Computed values

crystal, symmetry, method, result
Tl2BaSnSe4, I-42m, r2SCAN+rVV10, "band centre from the valence band top (filled shells, Sn 5s) -8.38 eV; electrons per atom (filled shells, Sn 5p) 2.1; electrons per atom (filled shells, Se 4p) 4.7; band centre from the valence band top (filled shells, Se 4p) -2.52 eV"
Cs2KGdCl6, Fm-3m, r2SCAN+rVV10, "band centre from the valence band top (filled shells, Gd 4f) -2.51 eV; electrons per atom (filled shells, Cl 3p) 5.6; band centre from the valence band top (filled shells, Cl 3p) -0.82 eV"
NaPaBrCl4, C2/m, r2SCAN+rVV10, "band centre from the valence band top (filled shells, Cl 3p) -3.91 eV"
Cu2MgSnTe4, I-4, r2SCAN+rVV10, "band centre from the valence band top (filled shells, Te 5s) -11.65 eV; electrons per atom (filled shells, Te 5p) 4.7; band centre from the valence band top (filled shells, Te 5p) -3.10 eV"
Ca2ScGaTe5, Cmc21, r2SCAN+rVV10, "band centre from the valence band top (filled shells, Te 5s) -10.72 eV; electrons per atom (filled shells, Te 5p) 4.8; band centre from the valence band top (filled shells, Te 5p) -2.21 eV"
K2ZrTe3, P21/c, r2SCAN+rVV10, "band centre from the valence band top (filled shells, Te 5p) -1.69 eV"
Rb4GeBr6, R-3c, r2SCAN+rVV10, "band centre from the valence band top (filled shells, Br 4p) -1.68 eV"
CuGe2P3, Cc, r²SCAN, "band centre from the valence band top (filled shells, P 3p) -4.33 eV"
RbInI3, P-1, r2SCAN+rVV10, "band centre from the valence band top (filled shells, I 5p) -1.45 eV"
EuIr2P2, P3221, r²SCAN, "band centre from the valence band top (filled shells, P 3p) -5.17 eV"
Rb2KYBr6, P21/c, r2SCAN+rVV10, "band centre from the valence band top (filled shells, Br 4p) -0.79 eV"
K3Al2Sb3, Cmcm, r2SCAN+rVV10, "band centre from the valence band top (filled shells, Sb 5p) -1.86 eV"
CsMgSbTe3, P21/m, r2SCAN+rVV10, "band centre from the valence band top (filled shells, Te 5s) -10.42 eV; electrons per atom (filled shells, Te 5p) 4.8; band centre from the valence band top (filled shells, Te 5p) -1.80 eV"
CdSiAsP, Cc, r²SCAN, "band centre from the valence band top (filled shells, As 4p) -2.63 eV; electrons per atom (filled shells, P 3p) 4.1; band centre from the valence band top (filled shells, P 3p) -3.03 eV"
La3Te4Br, Pnma, r2SCAN+rVV10, "band centre from the valence band top (filled shells, Te 5p) -2.06 eV; electrons per atom (filled shells, Br 4p) 5.2; band centre from the valence band top (filled shells, Br 4p) -4.48 eV"
Bi2MnS4, Fd-3m, r2SCAN+rVV10, "band centre from the valence band top (filled shells, S 3p) -2.36 eV"
TlMnFeCl6, P312, r2SCAN+U+rVV10, "band centre from the valence band top (filled shells, Fe 3d) -6.68 eV; electrons per atom (filled shells, Cl 3p) 5.5; band centre from the valence band top (filled shells, Cl 3p) -2.61 eV"
Cs4Sb2Se5, Cm, r2SCAN+rVV10, "band centre from the valence band top (filled shells, Se 4p) -1.27 eV"
CdIn2Se4, I-42m, r2SCAN+rVV10, "band centre from the valence band top (filled shells, Se 4p) -2.02 eV"
LaSiP3, P21/c, r²SCAN, "band centre from the valence band top (filled shells, P 3p) -2.98 eV"
KGa3Cl8, C2/m, r2SCAN+rVV10, "band centre from the valence band top (filled shells, Cl 3p) -1.92 eV"
CeAuBr6, C2/m, r2SCAN+rVV10, "band centre from the valence band top (filled shells, Br 4p) -2.40 eV"
PbCdSnCl6, P42nm, r2SCAN+rVV10, "band centre from the valence band top (filled shells, Sn 5s) -4.36 eV; electrons per atom (filled shells, Sn 5p) 1.3; electrons per atom (filled shells, Cl 3p) 5.5; band centre from the valence band top (filled shells, Cl 3p) -2.47 eV"
defect chalcopyrite CdAl2Te4, I-4, r2SCAN+rVV10, "band centre from the valence band top (filled shells, Te 5p) -2.01 eV"
RbNpH2Br8, P-1, r2SCAN+rVV10, "band centre from the valence band top (filled shells, H 1s) -5.14 eV; electrons per atom (filled shells, Br 4p) 5.2; band centre from the valence band top (filled shells, Br 4p) -1.66 eV"
In4Te3, Pnnm, r2SCAN+rVV10, "band centre from the valence band top (filled shells, Te 5p) -2.80 eV"
LiIn2VCl5, Cmc21, r2SCAN+U+rVV10, "band centre from the valence band top (filled shells, Cl 3p) -3.83 eV"
Cs6GaSb3, P21/m, r2SCAN+rVV10, "band centre from the valence band top (filled shells, Sb 5s) -7.91 eV; electrons per atom (filled shells, Sb 5p) 4.4; band centre from the valence band top (filled shells, Sb 5p) -0.89 eV"
GaTiSnCl6, C2, r2SCAN+U+rVV10, "band centre from the valence band top (filled shells, Sn 5s) -5.15 eV; electrons per atom (filled shells, Sn 5p) 1.3; electrons per atom (filled shells, Cl 3p) 5.4; band centre from the valence band top (filled shells, Cl 3p) -3.40 eV"
BaAg2ThBr8, P-1, r2SCAN+rVV10, "band centre from the valence band top (filled shells, Th 5f) -1.95 eV; electrons per atom (filled shells, Br 4p) 5.4; band centre from the valence band top (filled shells, Br 4p) -2.36 eV"
BaTiP2S8, P-3, r²SCAN, "band centre from the valence band top (filled shells, S 3p) -2.46 eV"
Ag3SbTe3, R-3, r2SCAN+rVV10, "band centre from the valence band top (filled shells, Te 5s) -11.37 eV; electrons per atom (filled shells, Te 5p) 4.5; band centre from the valence band top (filled shells, Te 5p) -2.85 eV"